Computed values

formula; case; theory; remark; standard ΔG at 25 °C [kJ mol⁻¹]
aqueous conversion of [Zn(H3SiO4)(OH)(H2O)4] (octahedral, singlet, ligand bound by 1 O, protonated at O ×3) to [Zn(H3SiO4)(OH)(H2O)2] (tetrahedral, singlet, ligand bound by 1 O, protonated at O ×3); "balanced by liquid water; ligand, in any protonation state: silicate"; ωB97M-V/SMD//B3LYP-D4 with 12 explicit outer waters and a learned potential's vibrations; "not checked against measurements; unsure by about 10 kJ/mol"; 3.0
the aqueous conversion of [Cu(C6H5O7)(H2O)3]⁻ (octahedral, doublet, ligand bound by 1 alcohol OH and 2 carboxyl O, protonated at coordinated alcohol O) to [Cu(C6H5O7)(H2O)4]⁻ (octahedral, doublet, ligand bound by 1 alcohol OH and 1 carboxyl O, protonated at coordinated alcohol O); "balanced by liquid water; ligand, in any protonation state: citrate"; PBE0-D3(BJ)/SMD//B3LYP-D4 with no outer waters; not checked against measurements; 18.1
aqueous conversion of [Sb(C6H6O7)(OH)] (distorted seesaw, singlet, ligand bound by 1 alcohol O and 2 carboxyl O, protonated at carboxyl O ×2) to [Sb(C6H6O7)(OH)(H2O)] (seesaw, singlet, ligand bound by 1 alcohol O and 1 carboxyl O, protonated at carboxyl O ×2); "balanced by liquid water; ligand, in any protonation state: citrate"; LC-ωPBE-D3(BJ)/SMD//B3LYP-D4 with no outer waters; not checked against measurements; 15.9
the aqueous conversion of [Cu(C10H12N2O8)(H2O)]³⁻ (distorted trigonal bipyramidal, singlet, ligand bound by 2 amine N and 2 carboxyl O) to [Cu(C10H12N2O8)(H2O)]³⁻ (trigonal bipyramidal, singlet, ligand bound by 2 amine N and 2 carboxyl O); ligand, in any protonation state: ethylenediaminetetraacetate; ωB97M-V/SMD//B3LYP-D4 with no outer waters; not checked against measurements; 4.1